DFT results

## SnGe5S6, nanosheet
DFT (PBEsol) results
mixing energy relative to isostructural GeS and SnS sheets: 4.715 meV atom⁻¹